hexagonal Co3Rh [P-6m2], +1% uniaxial strain along [0001] / r2SCAN+rVV10 / average DOS within approximately ±0.2 eV of the Fermi level 0.785 states/eV per atom / average Fermi velocity 3.882 10⁵ m/s / spin polarisation of the electronic states near the Fermi level -60.99 % / maximum local spin moment 1.931 μB
trigonal Lu3As2Se [P-3m1] / SevenNet-l3i5 (machine-learned potential) / volume per atom 23.2 Å³/atom
Sr2Cd3GaSn4 [P-4m2] / LDA+SOC (remark: doubtful) / average DOS within approximately ±0.2 eV of the Fermi level 0.291 states/eV per atom
Au4InSb3 [Cmmm] / PBEsol / formation energy per atom -0.08 eV/atom
rhombohedral Al5P4As [R-3m] / PET-OMAD-S (machine-learned potential) / K0 101 GPa
In2TeSe, two-dimensional crystal / HSE06 (remark: doubtful) / ionisation energy 6.20 eV
monoclinic TaLaN2O [P21/c] / MACE-MPA-0 (machine-learned potential) / formation energy per atom -2.10 eV/atom
Mo2Au [I4/mmm], at 20 GPa / HSEsol / average DOS within approximately ±0.2 eV of the Fermi level 0.483 states/eV per atom / average Fermi velocity 7.251 10⁵ m/s
trigonal Ba2H3Br [P-3m1] / PBEsol / orientationally averaged effective hole mass (harmonic average) 0.309 m_e
Sn4SiCGe4 [P1], -1% biaxial strain in the (001) plane / HSE06 / calculated bandgap energy 0.55 eV
tetragonal W3V4 [I4/mmm], +3.6% shear strain between [110] and [001] / AM05 / average DOS within approximately ±0.2 eV of the Fermi level 0.979 states/eV per atom
monoclinic Au2NaCs3Sb2 [Pm] / r²SCAN (remark: doubtful) / orientationally averaged effective hole mass (harmonic average) 1.639 m_e